Li4SiS4 (Pnma): theory against experiment

Density: calculated: r2SCAN+rVV10 1.9 g/cm³; r2SCAN 1.86 g/cm³ | measured: 1.864 g/cm³ (orthorhombic, calculated from X-ray cell)